Simulation summary

With PBEsol ΔSCF on r²SCAN+rVV10 geometries, we obtain for a C atom (bonded to 2 H, N and C; one of 8 alike) of intact adsorbed Hf(NEt2)4 on amorphous Al2O3 bearing 7.2 OH groups per square nanometer (at a coverage of 0.45/nm²) (remark: its lab check passed, but had no case like this; one small patch, and a learned potential made the glass; the surface is metastable, as it has a lower form; at best metastable, as a reacted form is lower) a C 1s binding energy (referenced to the vacuum level of the adsorbate-free surface, calibrated to one measured line) of 289.82 eV.
Calculations on a C atom (bonded to 3 H and N; one of 2 alike) of intact adsorbed HNMe2 on adsorbate-free β-Si3N4(10-10) (at a coverage of 0.76/nm²) with HSE06 ΔSCF on r²SCAN+rVV10 geometries (remark: its lab check passed, but had no case like this; a bond of the surface opens) yield a C 1s binding energy (referenced to the vacuum level of the adsorbate-free surface, calibrated to one measured line) of 292.79 eV.
With r²SCAN ΔSCF on r²SCAN+rVV10 geometries, we obtain for a C atom (bonded to 3 H and N; C-N 1.44 Å; one of 7 alike) of intact adsorbed Sn(NMe2)4 on pristine (-111) facet of m-HfO2 (at a coverage of 0.76/nm²) (remark: its lab check passed, but had no case like this) a C 1s binding energy (referenced to the vacuum level of the adsorbate-free surface, calibrated to one measured line) of 290.17 eV.
Calculations on a C atom (bonded to H, 2 C and Mo; one of 12 alike) of intact adsorbed Mo(C6H6)2 on dehydrated amorphous SiO2 with strained, exposed Si sites and 1.4 free OH/nm² (at a coverage of 0.69/nm²) with HSE06 ΔSCF on r²SCAN+rVV10 geometries (remark: its lab check passed, but had no case like this; one small patch, and a learned potential made the glass; the surface is metastable, as it has a lower form) yield a C 1s binding energy (referenced to the vacuum level of the adsorbate-free surface, calibrated to one measured line) of 291.22 eV.
Calculations on a C atom (in C5HF6O2; bonded to O and 2 C; one of 2 alike) of reacted hexafluoroacetylacetone (enol) (split into C5HF6O2 (on Zn) and H (on O)) on hydroxylated wurtzite ZnO(10-10) with 3.0 terminal OH, 3.0 bridging OH and 3.0 H2O per nm² (at a coverage of 0.75/nm²) with PBEsol ΔSCF on r²SCAN+rVV10 geometries (remark: its lab check passed, but had no case like this; other products may be lower; less sure, as electrons probably drifted into a level that the hole pulls down) yield a C 1s binding energy (referenced to the vacuum level of the adsorbate-free surface, calibrated to one measured line) of 291.98 eV.
Calculations on a surface C atom (bonded to 3 Si, and to Si of the adsorbate; level with the adsorbate-free surface's top heavy atom) beside reacted SiH2Cl2 (split into ClH2Si (on C and Si) and Cl (on Si)) on clean hexagonal 4H-SiC(11-20) (at a coverage of 0.93/nm²) with HSE06 ΔSCF on r²SCAN+rVV10 geometries (remark: its lab check passed, but had no case like this; other products may be lower) yield a C 1s binding energy (referenced to the vacuum level of the adsorbate-free surface, calibrated to one measured line) of 288.94 eV and a ΔBE(C 1s) vs. the substrate peak of 1.04 eV.
Calculations on a C atom (bonded to 3 H and N; one of 2 alike) of intact adsorbed SiH3(NMe2) on bare Cu(111) (coverage 1.14 per nm²) with r²SCAN ΔSCF on r²SCAN+rVV10 geometries (remark: its lab check passed, but had no case like this) yield a C 1s binding energy (referenced to the Fermi level, calibrated to one measured line) of 285.70 eV.
With HSE06 ΔSCF on r²SCAN+rVV10 geometries, we obtain for a C atom (in C9H24HfN3; bonded to 3 H and N; one of 3 alike) of the adsorbed product of the step O-H* + Hf(NEtMe)4 → O-Hf(NEtMe)3* + HNEtMe on hydroxylated (-111) surface of monoclinic ZrO2 (2.3 terminal OH/nm², 2.3 bridging OH/nm², 2.3 H2O/nm²) (at a coverage of 0.75/nm²) (remark: its lab check passed, but had no case like this; the product may have lower forms) a C 1s binding energy (referenced to the vacuum level of the adsorbate-free surface, calibrated to one measured line) of 290.09 eV.
With r²SCAN ΔSCF on r²SCAN+rVV10 geometries, we obtain for a C atom (bonded to 3 H and Al; C-Al 1.97 Å) of intact adsorbed AlMe3 on (NH2 + H)/AlN(10-10) (one Al-NH2 bond per top Al, one N-H bond per top N) (at a coverage of 1.08/nm²) (remark: its lab check passed, but had no case like this) a C 1s binding energy (referenced to the vacuum level of the adsorbate-free surface, calibrated to one measured line) of 287.04 eV.